We ran TPSS on HfPb2O4 (I4/mmm) (P = 12 GPa) and found that its computed band gap E_g is 1.8 eV. We ran HSE06 hybrid DFT on Cu4Y3Ge4 (Immm) (-1.5% strain applied along the [001] axis) and found that its average volume per atom is 18 Å³ per atom. When BaGe3O4 (P-62c) (biaxial ε_∥ = +1.6%, (10-10) plane) is calculated with r2SCAN meta-GGA, the c is 5.795 Å, the ρ is 5.053 g/cm^3, the mean distance to the closest neighbouring atom is 2.023 Å, the shortest Ba–neighbor distance in the first coordination shell is 2.751 Å, the longest center-to-vertex distance in the Ba coordination polyhedron is 2.897 Å and the lattice strain perpendicular to the (10-10) planes is -1.776 %. When TiNbNiAl5 (P2) is calculated with PET-OMat-S (machine-learned potential) (remark: without LO-TO splitting), the top zone-centre optical mode is 383 cm^-1. When MgLu3Rh3Cu2 (Amm2) is calculated with GGA-PBEsol, the density of electronic states g(E) within roughly 0.2 eV on either side of the Fermi level is 0.419 states/eV per atom. We ran GW (G0W0@r²SCAN) on Ge6Se5Te (C2/m) (+1.5% uniaxial strain along [100]) (remark: doubtful: the gap is so narrow that the bands may be crossed or inverted) and found that its computed smallest direct gap is 0.083 eV. When In6P4AsSb (P3m1) is calculated with GFN1-xTB (tight binding) (remark: without LO-TO splitting), the top zone-centre optical mode is 351 cm^-1. When Ga2ZnSeTe3 (C2) is calculated with PBEsol+D3(BJ) (remark: doubtful: it includes the strain energy of another functional's geometry), the energy measured from that of the P1 ordering with an unlike-pair fraction of 50% is -0.871 meV/atom.